Computed values

When an O atom (in C2H4O2; bonded to C, and to Si of the surface) of reacted acetic acid (turned into C3H7O2 (with CH3 from the slab, on Si)) on amorphous SiO2 with 2.1 OSiMe3 and 2.1 OH per nm² (coverage 0.69 per nm²) is calculated with PBEsol ΔSCF on r2SCAN+rVV10 geometries (remark: not checked against measurements; one small patch, and a learned potential made the glass; the surface is metastable, as it has a lower form; other products may be lower), the O 1s core-electron binding energy shift (ΔCEBE) relative to O bound to C in an isolated AcOH molecule is -1.69 eV.

We ran PBEsol on magnesium- and hafnium-codoped wurtzite GaN, with 4.17% and 4.17% of cation sites occupied, respectively (fully relaxed Ga44Mg2Hf2N48 supercell, one special quasi-random structure) (remark: not checked against measurements) and found that its longitudinal sound velocity v_33^D is 7.54 km s⁻¹.

We ran r2SCAN + T-matrix and Boltzmann transport on Ni at an interstitial site (Ni(i)) in c-BN (defect density 1e20 cm-3, +2 charge state, 2 unpaired spins, electron-phonon scattering not included) (remark: this method missed its lab check on dopants that give free carriers; the defect's scattering is probably a little low; leaves out scattering by the defect's spin or reorientation; rough, as a distortion around the defect is nearly unstable) and found that its LTC at 300 K with a 20 nm boundary MFP is 48.4 W m⁻¹ K⁻¹, its LTC at 300 K with a 100 nm boundary MFP is 97.4 W m⁻¹ K⁻¹ and its LTC at 300 K with a 1000 nm boundary MFP is 146 W m⁻¹ K⁻¹.

When zinc- and silicon-codoped wurtzite Al0.75Sc0.25N, with 8.33% and 8.33% of cation sites occupied, respectively (stress-free, one Al28Sc12Si4Zn4N48 SQS, homogeneous ferroelectric reversal along the path through the layered-hexagonal nonpolar reference) is calculated with PBEsol (remark: the same calculation in r2SCAN+rVV10 missed its lab check; real films switch at far lower fields), the E_c (intrinsic, max. path slope, forward) is 15.4 MV/cm and the intrinsic coercive field from the maximum slope of the switching path, backward is 15.4 MV/cm.

We ran HSE06 on B at an interstitial site (B(i)) in ferroelectric LiNbO3 in R3c (chemical potentials referenced to the elemental phases) (remark: a lower state may be missing; not checked against measurements) and found that its ΔH_f (E_F = E_VBM + E_g/2) is -3.58 eV, its most stable charge state with the Fermi level at midgap is 3 e, its defect formation energy ΔH_D,q (q = +3, E_F = E_V) is -11.42 eV and its defect formation energy ΔH_D,q (q = +2, E_F = E_V) is -7.19 eV.

When Co at an interstitial site (Co(i)) in α-Al2O3 (most stable configuration of each charge state) is calculated with HSE06 (remark: the supercell may bias an open shell's anisotropy; not checked against measurements), the lowest principal value of the elastic dipole tensor for q = +1, E_F = E_VBM (positive = expansive) is 10.9 eV, the P_2 (principal elastic dipole components ordered P_1 ≤ P_2 ≤ P_3, positive = expansive), q = +1, E_F = E_VBM is 10.9 eV and the P_max(q = +1, E_F = E_VBM), largest eigenvalue of the elastic dipole tensor (positive = expansion) is 26.4 eV.

When one impact of a neutral 25 eV Ar atom on HfO2(-111) (monoclinic, fluorinated, 18.3 F/nm²) (incident along the normal, aimed at a point 0.1 Å from the highest atom, which is F, on a line that passes 0.08 Å from F 1.8 Å above the top and 0.69 Å from Hf at the top, slab at 0 K) is calculated with RPBE on r2SCAN geometries (remark: not checked against measurements; one trajectory, not a mean), the net impact-induced energy change after slab relaxation, counting departed species at rest and taking the unimpacted slab plus free projectile as zero is -0.29 eV.

We ran r2SCAN + T-matrix and Boltzmann transport on a H dopant on a C site (HC) in 4H-CSi (4H structure, H off-center at the quasicubic C site, in the +1 charge state, ignoring scattering by free carriers, averaged over crystal directions) (remark: this method missed its lab check on dopants that give free carriers; the defect's scattering is probably a little low) and found that its κ_ph (T = 300 K, n_def = 1 × 10¹⁷ cm⁻³) is 425 W m⁻¹ K⁻¹, its lattice thermal conductivity (LTC) with 1 × 10^18 defects/cm^3 at T = 300 K is 396 W m⁻¹ K⁻¹, its lattice thermal conductivity at 300 K for a defect concentration of 1 × 10¹⁹ cm⁻³ is 288 W m⁻¹ K⁻¹ and its κ_ph (T = 300 K, N_def = 1 × 10²⁰ cm⁻³) is 123 W m⁻¹ K⁻¹.

We ran harmonic transition-state theory on r2SCAN+rVV10//rev-vdW-DF2 on the reaction RuCp(CO)2* → Ru(CO)2* + (Cp)* on Ru(0001) (remark: the same calculation in rev-vdW-DF2 missed its lab check on barriers; a much lower path may exist; DFT didn't follow the whole path) and found that its log10 of the forward rate constant in s⁻¹ at 200 °C is 0.1, its log10 of the forward rate constant in s⁻¹ at 300 °C is 2.5, its log10 of the forward rate constant in s⁻¹ at 400 °C is 4.2 and its log10 of the site-normalized backward rate constant in s⁻¹ at unit coverages, 300 °C is 0.4.

We ran harmonic transition-state theory on r2SCAN+rVV10//rev-vdW-DF2 on the decomposition of adsorbed cyclic CH(O)CHCHCHCH to adsorbed cyclopentadienyl and adsorbed atomic oxygen on the (321) surface of molybdenum (remark: the same calculation in rev-vdW-DF2 missed its lab check on barriers) and found that its log10 of the forward rate constant in s⁻¹ at 200 °C is 10.2, its log10 of the forward rate constant in s⁻¹ at 300 °C is 10.7, its log10 of the forward rate constant in s⁻¹ at 400 °C is 11.1 and its log10 of the site-normalized backward rate constant in s⁻¹ at unit coverages, 300 °C is -7.9.

When two Sc atoms substituting for Al, paired, at the 180° domain wall on (21-30) in wurtzite AlN (IDB* domain wall, kink-to-kink distance 2½ cells, step carried by the kinks already present, charge 0, two-site defect at (0.333, 0.667, 0) and (-0.333, 0.333, 0.5) of the nonpolar parent unit cell, planar defect density of 1 per 82 Å² of wall) is calculated with r2SCAN+rVV10 (remark: not checked against measurements), the defect–domain-wall binding energy (positive = attractive) is 0.015 eV and the absolute difference in defect energy between the two domains is 0.000 eV.

We ran rev-vdW-DF2//r2SCAN+rVV10 on the reaction MoOF4 → MoOF3* + F* at a full inhibitor layer of acetylacetone (enol) (bound by Hacac → C5H7O2* + ½ H2; 3.4 per nm²), less one molecule per cell, on TiN (100), bare (cell footprint 1.78 nm²) (remark: not checked against measurements) and found that its activation barrier from the adsorbed state is 0.13 eV.

We ran HSE06 on r2SCAN geometries on an O atom (bonded to 2 Ga and 1 Zn; 3.02 Å from the defect) at interstitial H (charge +1; as a hydroxyl; nearest metals Ga at 2.4 Å, Zn at 2.6 Å, Ga at 2.6 Å, Ga at 3.1 Å and Zn at 3.1 Å) in amorphous InGaZnO4 (remark: such values missed their lab check; a learned potential made the glass) and found that its C_Q(¹⁷O) is 5.19 MHz.

We ran PBEsol on perovskite SrTiO3 with 1 Ce for Ti in 4 formula units (stress-free, space group P1, pseudocubic axes a ≤ b ≤ c) (remark: not checked against measurements; the cell is polar, so this may be a frozen ferroelectric's response; omits the quantum motion that keeps real SrTiO3 non-polar; includes local shifts around the defects) and found that its point-charge polarization with formal ionic charges is 25.0 μC/cm².

We ran B2GP-PLYP-D3(BJ)//ωB97X-D3(BJ) on gaseous LaH (name: lanthanum monohydride) (remark: not checked against measurements) and found that its adiabatic ionisation energy is 5.56 eV.

When wurtzite Zn0.67Mg0.33O with Ga on 12.5% of the cation sites and compensating vacancies on 6.25% of the cation sites (stress-free, one quasi-random Zn23Mg16Ga6O48 cell, single domain) is calculated with HSE06 (remark: the same calculation in r2SCAN+rVV10 missed its lab check), the d33 is 19.4 pm/V, the d31 is -7.8 pm/V, the d15 is -8.3 pm/V and the substrate-clamped piezoelectric response d33,f along c is 10.18 pm/V.